{"compound": "ordered In0.4Al0.6P", "space_group": "I-4m2", "method": "GFN1-xTB (tight binding)", "volume [Å³/atom]": 23}
{"compound": "dihafnium sulfide", "space_group": "P63/mmc", "method": "DFT (r2SCAN)", "lowest optical phonon at the zone centre (negative if imaginary) [cm⁻¹]": 79.01}
{"compound": "AlInAg2S2Se2", "space_group": "P1", "method": "hybrid DFT (HSE06)", "remark": "without LO-TO splitting", "highest zone-center phonon [cm-1]": 422}
{"compound": "Sc3Sb2", "space_group": "R-3m", "method": "HISS", "volume [Å³/atom]": 26}